1. gaseous AlH3(PMe3), name: trihydrido(trimethylphosphine)aluminium: binary-encounter-Bethe (BEB) theory on Hartree-Fock orbitals with an ωB97M-V threshold (remark: not checked against measurements) electron collisional ionisation rate coefficient in a Maxwellian plasma with kT_e = 2 eV 5e-16 m³/s, electron collisional ionisation rate coefficient in a Maxwellian plasma with kT_e = 3 eV 3.9e-15 m³/s, electron collisional ionisation rate coefficient in a Maxwellian plasma with kT_e = 5 eV 2.4e-14 m³/s